DFT results

RPBE at r²SCAN's lattice predicts that a vacancy of As next to interstitial H in zinc-blende AlAs (F-43m) (charge 0, C2v symmetry, local vibrational mode: the 3rd highest of 7, a bend or wag of H across its bonds to Al and Al) (remark: the cell may be too small; may depend on the cell's size and k-points) has a harmonic frequency ω of 616 cm-1. ωB97X-V predicts that the transition state for the gas-phase ligand-exchange reaction MoO(CH3)2Cl2 + Al(CH3)3 → MoO(CH3)3Cl + Al(CH3)2Cl (on the singlet surface) has an Al···Cl separation in the nascent bond of 2.42 Å and a Mayer bond order of the forming Al-Cl bond of 0.37. r2SCAN predicts that polar o-ZrO2 co-doped on the cation sublattice with Ca (6.25%) and Mo (6.25%) (cell relaxed to zero stress, single Zr28Ca2Mo2O64 SQS, lowest-energy polarization inversion path found with no imposed uniformity, 32 f.u.) (remark: not checked against measurements; the path passes a structure below both polar states; its saddle is one of uniform reversal) has an energy barrier for polarization reversal of 4.3 meV per formula unit. r2SCAN predicts that C on O's site next to interstitial H in HfO2 (Pca21) (charge +1, at a 3-fold site of O, C1 symmetry, local vibrational mode: the 2nd highest of 4, a bend or wag of H across its bond to C) has a fractional contribution of the defect's hydrogen atom to the kinetic energy of the mode of 0.91, a fractional contribution of the defect's carbon atom to the kinetic energy of the mode of 0.05 and a modal KE fraction (O neighbour, 1.57 Å from defect C) of 0.04. r²SCAN on HSE06 geometries predicts that substitutional Au (Au_C) in cubic diamond (C) (charge +1, spin 1, about C3v symmetry, nucleus: C with 4 C at 1.54 to 1.57 Å, 2.95 Å from the atom with the most spin, mean of 3 alike) (remark: in a test radical the isotropic part was over 25% off the all-electron value) has an isotropic ¹³C hyperfine coupling constant of 7.92 MHz and a b(¹³C) (where A∥ = a + 2b) of -0.57 MHz. optB88-vdW//rev-vdW-DF2 gives the reaction HCOOH* + I* → HCOO* + HI* on Mo(110) precovered with 5.3 I per nm² (1.12 nm² cell) (remark: the same calculation in rev-vdW-DF2 missed its lab check on clean surfaces' barriers; the layer rearranges into a higher form than its reference, and a lower one may exist) an activation barrier from reactants adsorbed at infinite separation of 1.28 eV, an Ea of the reverse step, with the products adsorbed apart as the reference of 0.68 eV and a transition-state energy relative to that on the clean surface, both referenced to the gas phase of 1.78 eV. HSE06 on r²SCAN geometries predicts that an In atom (bonded to 5 O; 3.90 Å from the defect) at an O vacancy (charge 0; the missing O was bonded to 3 Ga; nearest metals Ga at 1.5 Å, In at 2.2 Å, Ga at 2.8 Å, Ga at 2.9 Å and Ga at 3.4 Å) in a-In-Ga-O (cation ratio In:Ga = 1:2) (remark: such values missed their lab check, which had only other elements; a learned potential made the glass) has a ¹¹⁵In C_Q of 345 MHz. HSE06 on r²SCAN geometries predicts that a Ga atom (bonded to 4 O; 2.64 Å from the defect) at interstitial H (charge +1; as a hydroxyl; nearest metals Zn at 2.4 Å, Ga at 2.5 Å, Zn at 2.6 Å, Ga at 2.6 Å and Zn at 2.8 Å) in a-Ga-Zn-O (cation ratio Ga:Zn = 1:5) (remark: such values missed their lab check; a learned potential made the glass; the sign means little, as η is near 1) has a ⁷¹Ga NMR quadrupolar coupling parameter C_Q of -4.6 MHz. r2SCAN predicts that a Ga atom (bonded to 4 O; 2.60 Å from the defect) at interstitial H (charge -1; as a hydroxyl; nearest metals Ga at 2.4 Å, Ga at 2.6 Å, Ga at 2.6 Å, In at 2.7 Å and In at 3.4 Å) in a-In-Ga-O (cation ratio In:Ga = 1:1) (remark: such values missed their lab check; a learned potential made the glass; metals trap two of the electrons, and in HSE06 such forms are almost never as stable as charge +1) has a ⁷¹Ga NMR quadrupolar coupling parameter C_Q of 20.8 MHz and a quadrupolar asymmetry parameter ηQ of 0.50. HSE06 on r²SCAN geometries predicts that a Zn atom (bonded to 4 O at 1.91 to 2.14 Å) in amorphous Ga-Zn oxide (Ga:Zn = 1:2) (defect-free, quenched sample 5) (remark: such values missed their lab check; a learned potential made the glass) has a nuclear quadrupole coupling constant C_Q of ⁶⁷Zn of 25.6 MHz. harmonic transition-state theory on rev-vdW-DF2 gives the reaction Rh(acac)(cod)* → Rh(cyclo[CCH2CH2CHCHCH2CH2CH])(acac)* + H* on Rh(211) precovered with 11.2 B per nm² (1.78 nm² cell, acac: acetylacetonate, cod: 1,5-cyclooctadiene) (remark: this method missed its lab check on clean surfaces' barriers; may be too fast, as any rise to the separated fragments isn't counted) a log10 of the reactive sticking coefficient at 300 °C of 0.0. r²SCAN+rVV10 gives an O vacancy in the near-interface region of amorphous Al2O3 on a single MoS2 layer (2.1 Å from interface 1 in a-Al2O3, coordinated by 3 Al) (remark: one site in one model; one charge is only metastable; a nearby site is lower; a lower state of another sort isn't counted; includes a wider rearrangement of the stack; not converged with the cell's size; an unsure charge correction; a lower structure may be missing; the same calculation in HSE06 missed its lab check) a (+2/+1) charge transition level above the VBM of monolayer MoS2 of 1.75 eV. PBE0-D3(BJ) on r²SCAN+rVV10 geometries gives the reaction Si-O + NH3 → Si-NH2 + H-O of one molecule with one Si-O bond in SiO2 (amorphous, low density) (for one 1.63 Å Si–O bond chosen for its low-energy transition state, attacked Si coordinated by 4 O, leaving O by 2 Si, Si–O–Si angle 125°) (remark: the glass is a bond-switching model) a calculated zone-center band gap of the bare supercell before adding the molecule of 8.24 eV, a calculated Γ-point electronic gap of the cell in the initial state (molecule in place, not yet reacted) of 7.56 eV, a calculated band gap Eg at Γ for the transition structure of 7.26 eV and a calculated band gap Eg of the simulation cell (Γ point, product) of 7.41 eV. PBEsol predicts that O-doped wurtzite Al0.75Sc0.25N with O on 6.25% of anion sites and charge-compensating vacancies on 2.08% of cation sites ((0001) film with εxx = εyy = -3% in the film plane, one Al35Sc12N45O3 SQS supercell, all dipoles reversed together via the layered hexagonal structure) has a ½ΔP on switching, c-axis component of 128.3 μC/cm2. r2SCAN predicts that tetragonal Hf0.5Zr0.5O2 (P42/nmc) whose O sites are 3.12% vacant, uncompensated (Hf16Zr16O62 SQS supercell, one configuration, matched to the polar phase's (111) plane at +2% biaxial strain, own lowest-energy orientation) (remark: not checked against measurements; the tetragonal cell is distorted, and is tetragonal only on average) has a min(apc, bpc, cpc) of 5.097 Å. r²SCAN+rVV10 predicts that Ti_ad on free-standing 1L 2H-WSe2 at ε_biax = −2% (remark: the same atoms are lower as another defect; not checked against measurements) has a binding energy of the free neutral atom to the sheet (positive if bound) of 1.53 eV. rev-vdW-DF2 with HSE06 band edges predicts that Au incorporated on the Li sublattice (Au_Li) in ferroelectric LiNbO3 (chemical potentials referenced to the elemental phases) (remark: not checked against measurements) has a formation energy with the Fermi level at midgap of 5.69 eV and a lowest-formation-energy charge state at midgap of 0.00 e. r2SCAN predicts that (Mg, Ti) co-doped layered hexagonal GaN with 8.33% Mg and 8.33% Ti on the cation sites, layers held flat (εxx = εyy = 0% referred to the wurtzite phase's (0001) plane, one SQS realization, Ga40Mg4Ti4N48) (remark: not checked against measurements) has a ΔE relative to the wurtzite film of 454.3 meV per formula unit. HSE06 gives a Sb–Zn defect pair (Sb_Sn–Zn_Sn) in tetragonal rutile SnO2 (charge 0, spin 1/2, about Cs symmetry, nucleus: Zn with 6 O at 2.05 to 2.27 Å, part of the defect, 2.27 Å from the atom with the most spin) (remark: the isotropic part lacks core polarization) a principal component of A(⁶⁷Zn) with the smallest absolute value of -4.49 MHz, a zinc-67 hyperfine interaction along the principal axis of intermediate coupling strength of -4.79 MHz and a ⁶⁷Zn principal hyperfine coupling constant (largest in magnitude) of -5.20 MHz. PBEsol predicts that randomly placed Ag atoms on Ru sites in Ru (P63/mmc) (12.0 per 100 lattice sites) has a minimum Ag–Ag nearest-neighbor distance of 2.65 Å, a shortest Ag–Ru distance of 2.60 Å and a minimum Ru–Ru nearest-neighbor distance of 2.50 Å. r²SCAN on rescaled PBEsol geometries predicts that a free-standing 0.8 nm thick (111) film of Ni (Fm-3m) (4 atomic layers, 300 K, current along [10-1]) (remark: not checked against measurements) has a G_ball/W (ΔEF = -0.2 eV) of 15.6 G₀/nm, a G_ball/W (ΔEF = -0.1 eV) of 15.7 G₀/nm, a G_ball/W (ΔEF = +0.1 eV) of 17.2 G₀/nm and a G_ball/W (ΔEF = +0.2 eV) of 17.4 G₀/nm. transition-state theory with Eckart tunneling on PW6B95-D3(BJ)//ωB97X-D3(BJ) predicts that the gas-phase ligand exchange AlHF2 + SiH4 → AlH2F + SiH3F (remark: not checked against measurements) has a log10 rate constant (cm3 molecule-1 s-1, 100 °C, high-P limit) of -19.7, a log10 rate constant (cm3 molecule-1 s-1, 200 °C, high-P limit) of -18.2, a log10 rate constant (cm3 molecule-1 s-1, 300 °C, high-P limit) of -17.3 and a log10 rate constant (cm3 molecule-1 s-1, 400 °C, high-P limit) of -16.6. r2SCAN gives an Al–Ti defect pair (Al_Si–Ti_Hf) in hafnon (HfSiO4) (Cs-symmetric defect, net charge -1) an average distance between the defect Al atom and 4 neighboring O atoms of 1.734 Å and a net integrated spin magnetization of 0 μB. r²SCAN+rVV10 predicts that the band of the skeletal bend at CH bonded to two C (mixed with the skeletal bend at C bonded to two C and Si; the 4th highest in wavenumber of 4 such; one mode per cell) at the reacting site after the step O-H* + SiPh(OMe)3 → O-SiPh(OMe)2* + MeOH on hydroxylated α-Al2O3(0001), with 15.3 bridging OH per nm² (1.4 nm² cell) (remark: not checked against measurements; the product may have lower forms) has an infrared intensity per cell for polarization perpendicular to the surface of 0.3 km/mol. r²SCAN+rVV10 predicts that the reaction Zr-O + H2S → Zr-SH + H-O of one molecule with one Zr-O bond in ZrO2 in non-crystalline form (at one 2.01 Å bond picked for a low transition state, with the attacked Zr bonded to 6 O, and the leaving O to 3 Zr at angles of 99° and 151° to the bond) (remark: a learned potential made the glass; other bonds change too; the highest of 2 saddles; the attacked bond doesn't fully break; a higher saddle may lie on the way) has a zero-point vibrational energy (ZPVE) correction to the saddle-point energy relative to the free molecule and the gas-free glass of 0.08 eV. r2SCAN predicts that wurtzite GaN with Zn on 25% of the cation sites and Ge on 25% of the cation sites (stress-free, one quasi-random Ga24Zn12Ge12N48 cell) (remark: not checked against measurements) has a longitudinal acoustic velocity along c (open circuit) of 7.88 km s⁻¹. PBEsol on rescaled r²SCAN geometries predicts that an excess boron atom in a-Ru50Ta50 (in one cell, at the highest saddle of the easiest endless path, with nearby atoms Ru 1.97, Ru 2.00, Ru 2.00, Ta 2.25, Ru 2.51 Å away, without zero-point energy) (remark: not checked against measurements; a learned potential made the glass) has a permeation activation energy per atom, referred to the α-rhombohedral B reference state of 0.87 eV and a diffusivity activation energy (Ea) of 2.25 eV. PBE0-D3(BJ) on r²SCAN+rVV10 geometries gives the reaction Si-O + HBr → Si-Br + H-O of one molecule with one Si-O bond in amorphous SiO2 network averaging 1/6 OH group per Si atom (model stoichiometry Si36O75H6) (attack on Si bonded to 4 O, cleaving one 1.61 Å bond to O that bridges 2 Si at 141°, site chosen for low product energy) (remark: the glass is a bond-switching model) a calculated zone-center band gap of the bare supercell before adding the molecule of 8.18 eV, a calculated Γ-point electronic gap of the cell in the initial state (molecule in place, not yet reacted) of 6.80 eV, a calculated band gap Eg at Γ for the transition structure of 6.08 eV and a calculated band gap Eg of the simulation cell (Γ point, product) of 7.28 eV. r²SCAN+rVV10 gives Zn0.67Mg0.33O with 4.17% cation-site Ca doping in the layered-hexagonal (h-BN-type) phase, layers held planar (zero external stress, random alloy modelled by one Zn30Mg16Ca2O48 SQS) a volume/cation of 22.58 Å3 and a ratio of lattice constants c/a of 1.257. BEEF-vdW on rev-vdW-DF2 geometries predicts that an ordered monolayer of the phosphonic acid C12H11O3P (R-PO(OH)2 → RPO3H* + ½ H2, R = biphenyl-4-yl) on bare Co(0001) (3.17 molecules per nm², 1 per cell) (remark: not checked against measurements) has a per-molecule reaction energy ΔEr (from the uncoated surface and gaseous reactant, ΔEr < 0 favorable) of -1.70 eV and a work function Φ of the uncoated substrate of 5.13 eV. PBEsol on r²SCAN geometries predicts that Ru diffusing by the vacancy mechanism in Ni3Si (Pm-3m, No. 221) (on the Ni sublattice, in a pair with one Ni vacancy) (remark: not checked against measurements; an upper bound; activation energies built on it missed their lab check) has a barrier to long-range 3D migration of 1.25 eV and a peak energy of the highest impurity–vacancy exchange step, measured from the most strongly bound impurity–vacancy pair of 1.14 eV. HISS predicts that oxygen vacancy (V_O) close to the interface between amorphous HfO2 and amorphous Al2O3 (at a depth of 3.0 Å in amorphous Al2O3 from interface 1, 3-fold coordinated by Al, EF = E_VBM of a-HfO2, relative to molecular O2) (remark: one site in one model; not converged with the cell's size; not checked against measurements) has an E_form(q = +1) of 2.03 eV.